Computed values

DFT-r2SCAN gives O₆RbSbTe in Imma a G of 89 GPa and a Young's modulus E of 216 GPa.
r²SCAN+rVV10 predicts that Bi₃Ga in R3̄m has a compression modulus of 55 GPa.
DFT-r2SCAN predicts that Hf₃Ir₂Os₄Sc₃ in P4/mmm has a G of 109 GPa and a Young's modulus E of 279 GPa.
DFT-HSE06 gives Sc4In2O9 in P-3c1 a ΔHf of -3.0 eV/atom.
the Bethe-Salpeter equation (on r²SCAN's bands, from G0W0's gap) predicts that Li₂Sn(OH)₆·2H₂O in P2₁/c has a theoretical first bright exciton energy (based on the G0W0 gap) of 6.96 eV.
DFT-r2SCAN predicts that BaPbFeNbO6 in Pmn21 has a theoretical Eg (direct) of 1.91 eV.
DFT-HSE06 predicts that Cs2HfO3 in Cmcm (temperature: 300) has a lattice thermal conductivity along the c axis at 300 K (BTE, HSE06) of 2.18 W/mK.
DFT-HSE06 predicts that O₉Pb₃Sb₄ in R3 has a theoretical Eg (direct) of 3.57 eV, a theoretical electronic band gap Eg with SOC included of 3.28 eV, a volumetric mass density of 5.91 g/cm^3 and an E_hull (compound itself excluded from the hull) of 82 meV/atom.
r²SCAN, from the optical spectrum predicts that AlCuPd₂Zn₂ in Pmc2₁ has an ωp,intra of 7.13 eV.
r²SCAN+rVV10 predicts that In₄MgP₄Te in R3m has a volume of 27 A^3/atom.
r²SCAN+U gives O₈RuTi₃ in P2/m a volume of 11 A^3/atom.
DFT-r2SCAN predicts that BaBi2Si3O9(TeO3) in P213 has a ΔHf of -2.3 eV/atom.
r²SCAN+U gives delafossite CoCuO₂ in R3̄m (temperature: 300) a lattice thermal conductivity along the most conductive direction at 300 K (BTE, r2SCAN+U) of 119.92 W/mK, an average lattice thermal conductivity of the isotopically pure crystal at 300 K (BTE, r2SCAN+U) of 120.44 W/mK, a r2SCAN+U BTE 4ph share of heat-carrying phonon scattering at T = 300 K of 12.2 %, a MFP above which phonons contribute half of κL at 300 K from the Boltzmann transport equation with r²SCAN+U of 139.6 nm, an a-axis lattice thermal conductivity κ_lat at 300 K (r2SCAN+U, phonon BTE) of 119.92 W/mK and a r2SCAN+U phonon thermal conductivity in the b direction at 300 K from the Boltzmann transport equation of 119.92 W/mK.
HSE06+D3 predicts that BaS₂SeSn in Pnma has a ΔHf of -1.3 eV/atom.
DFT-r2SCAN predicts that Cd₂Cu₄Zn in R3̄ has a volumetric mass density of 9.01 g/cm^3, an E_hull (compound itself excluded from the hull) of 34 meV/atom, an E_coh per atom of 2.76 eV/atom and a density of states at the Fermi level of 0.38 per eV per atom.
r²SCAN+rVV10 predicts that NbO2Br in Pnma has a ΔHf of -2.4 eV/atom.